{"compound": "cyclic CH2CH2CH2CH2CH2 adsorbed on the Ir(111) surface", "method": "r²SCAN+rVV10//rev-vdW-DF2", "remark": "the same calculation in rev-vdW-DF2 missed its lab check", "adsorption energy (negative if bound) [eV]": -0.81, "formation energy (against CH4(g) and H2(g)) [eV]": 3.12}
{"compound": "clean C54-TiSi2(001)", "system": "surface Ti atom (bonded to 8 Si, and to O of the adsorbate; level with the adsorbate-free surface's top heavy atom; one of 2 alike) beside intact adsorbed EtCOOH, at a coverage of 0.64/nm²", "method": "r²SCAN ΔSCF on r²SCAN+rVV10 geometries", "remark": "its lab check passed, but had no case like this; the thin slab distorts; the surface is metastable, as it has a lower form; a bond of the surface opens", "core-level Ti 2p3/2 binding-energy shift (relative to the substrate's own line) [eV]": 0.55, "initial-state part of the Ti 2p3/2 shift (relative to the substrate's own line) [eV]": 0.91, "final-state (screening) part of the Ti 2p3/2 shift (relative to the substrate's own line) [eV]": -0.36}
{"compound": "SiMe4 adsorbed on Si(100)-(2×1), with one Cl on each dimer atom", "system": "coverage 0.85 per nm², intact", "method": "ωB97M-V//r²SCAN+rVV10", "remark": "not checked against measurements", "adsorption energy (negative if bound) [eV]": -0.33}
{"compound": "(101) face of alpha-cristobalite SiO2 carrying 4.9 hydroxyls per square nanometre as single silanols", "system": "Ru atom (in C8H8O2Ru; bonded to 6 C, and to O of the surface) of the adsorbed product of the step Ru(chd)(CO)3 → Ru(chd)(CO)2* + CO (chd = 1,3-cyclohexadiene), at a coverage of 0.61/nm²", "method": "PBEsol ΔSCF on r²SCAN+rVV10 geometries", "remark": "not checked against measurements; the product may have lower forms; less sure for a transition metal in a compound", "core-level Ru 3d5/2 binding-energy shift (relative to Ru bonded to 7 C in gaseous Ru(chd)(CO)3) [eV]": -0.94}
{"compound": "interstitial H in non-crystalline In-W oxide of metal ratio In:W = 14:1", "system": "156-atom model no. 1, E_F = E_CBM, chemical potential from ½H2", "method": "HSE06 (relaxed in HSE06)", "remark": "a learned potential made the glass; not checked against measurements", "formation energy at the most stable site (charge +1) [eV]": -1.51, "formation energy at the most stable site (charge -1, counting only the hydride at -1) [eV]": 1.12}
{"compound": "an isolated pair of neutral Br and Ba atoms", "system": "lowest electronic state found, spin-unrestricted", "method": "scalar-relativistic r²SCAN", "expectation value of S² (1.3 Å apart)": 3.76, "expectation value of S² (1.4 Å apart)": 3.76, "expectation value of S² (1.5 Å apart)": 1.09, "expectation value of S² (1.6 Å apart)": 0.75, "expectation value of S² (1.8 Å apart)": 0.75, "expectation value of S² (2 Å apart)": 0.75}
{"compound": "titanium aluminum carbide (Ti2AlC)", "space_group": "No. 194", "system": "one B atom captured by the Al monovacancy", "method": "r²SCAN+rVV10 on rescaled r²SCAN geometries", "remark": "not checked against measurements", "log10 of the vacancies per host atom needed to trap half of the B (100 °C)": -14.7, "log10 of the vacancies per host atom needed to trap half of the B (400 °C)": -8.8, "log10 of the vacancies per host atom needed to trap half of the B (800 °C)": -6.1}
{"compound": "indium phosphide (InP)", "system": "vanadium dopant on an In site, neutral defect with 2 unpaired electrons", "method": "DFT (PBEsol)", "distance from V to P (the 4 nearest P) [Å]": 2.37, "stretching force constant between V and P (the 4 nearest P) [eV/Å²]": 6.4}
{"compound": "a-InGaZnO (In:Ga:Zn = 1:4:1)", "system": "O atom (bonded to 2 In and 2 Ga at 1.90 to 2.39 Å), undefected host, quenched structure no. 1", "method": "LAK on r²SCAN geometries", "remark": "such values missed their lab check; a learned potential made the glass; the sign means little, as η is near 1", "quadrupole coupling C_Q of ¹⁷O [MHz]": -2.29}
{"compound": "diffusion of the Si vacancy along the coincidence interface of tetragonal MoSi2(110) with Ru(0001)", "system": "near-coincidence match 7:19, rotated through 4.2°, Ru layer strained in plane by 1.6% and 1.3%", "method": "RPBE", "remark": "the same calculation in r2SCAN missed its lab check; an idealized interface", "migration barrier (along [-111]) [eV]": 0.94, "migration barrier (in the plane, perpendicular to [-111]) [eV]": 0.94, "migration barrier in the easiest direction minus the bulk's [eV]": 0.41, "migration barrier in the easiest direction minus the bulk's, plus the segregation energy [eV]": -0.72}
{"compound": "amorphous Al2O3 surface bearing 7.2 OH groups per nm²", "system": "reaction MoOF4 → MoOF3* + F* at a full inhibitor layer of acetylacetone (enol) (bound by Hacac + OH* → C5H7O2* + H2O; 3.6 per nm²), less one molecule per cell,, supercell area of 1.11 nm²", "method": "optB88-vdW//r²SCAN+rVV10", "remark": "not checked against measurements; in the adsorbed product the ligand only bridges to the surface; one patch of a glass that a learned potential made; the slab has a lower form", "reaction energy (from the separated reactants to the adsorbed products) [eV]": -1.56}
{"compound": "surface reaction CH2NH2_ads → CHNH2_ads + H_ads on NiSi(111), Ni/Si termination", "method": "rev-vdW-DF2", "remark": "this method missed its lab check", "activation barrier from the adsorbed reactant [eV]": 1.32}